- Sc5Al3N8 (R-3m): BEEF-vdW (remark: doubtful: it includes the strain energy of another functional's geometry) formation energy -1.56 eV/atom
- orthorhombic V$_{4}$CrMo$_{5}$ (Amm2): r2SCAN+rVV10 formation energy -0.08 eV/atom
- TaSnSe2 (P-6m2), -1.5% uniaxial strain along [1-100]: MACE-MPA-0 (machine-learned potential) energy relative to the unstrained cell 1.686 meV/atom, uniaxial stress, positive in tension -1.491 GPa
- cubic NiZnGaAl (F$\bar{4}$3m): RPA@r2SCAN formation energy -0.04 eV/atom
- CrB-type VB (Cmcm), ε$_{biax}$ = -1.2% in the (100) plane: PBEsol+DMFT largest lasting moment of a d shell in the paramagnet 0.000 μB, largest instantaneous moment of a d shell 1.761 μB, mass enhancement of the quasiparticles 1.176
- CdO (Fm-3m), -2.4% uniaxial strain along [001], other dimensions held: DFT (LDA) density of states within about 0.2 eV of the Fermi level 0.155 states/eV per atom, mean Fermi velocity 2.331 10⁵ m/s, energy relative to the unstrained cell 6.471 meV/atom, uniaxial stress, positive in tension -7.187 GPa
- rhombohedral BaSnF6 (R-3m), +1% uniaxial deformation along [11-20]: DD-RSH-CAM+SOC computed band gap 11.88 eV
- tetragonal HfTiCu (P4/mmm): HSE12+SOC volume 17.1 Å³/atom